Computed values

[r2SCAN] TiVO3 (P21/m, no. 11): unit cell dimension a = 4.717 Å, unit-cell edge length b = 2.912 Å, cell length c = 7.638 Å, ρ_calc = 4.782 g/cc, avg. NN distance rNN = 1.949 Å, β (conventional cell) = 103.6 degrees
[r2SCAN] CoNi3Cu2, (0001)-oriented film, about 12 Å thick, with Pd for the outermost Ni: workfunction = 5.14 eV
[PBEsol] AgZn2GaS4, (100) film, about 11 Å thick ({110} on the underlying tetragonal axes), with Se for the outermost S: valence band maximum below the vacuum level = 5.73 eV
[HISS] BiAsSe3 (R3m, no. 160): theoretical minimum direct band gap = 0.892 eV
[r2SCAN] ScZr12Zn3 (P4/mmm, no. 123), tungsten-on-zirconium substitution (WZr) (site 3 of 5), 1 in 24: substitution energy E_sub = 0.96 eV
[r2SCAN] Ti3Pt2NiSi3 (P3m1, no. 156): unit cell dimension a = 4.078 Å, cell length c = 9.997 Å, ρ_calc = 7.806 g/cc, avg. NN distance rNN = 2.458 Å, closest atom–atom distance = 2.379 Å
[r2SCAN+rVV10] WSnS4 (P1, no. 1): volume = 20.8 Å³ per atom
[DD-r2SCANH] TlAsP2Se6 (P21, no. 4): theoretical E_gap = 2.51 eV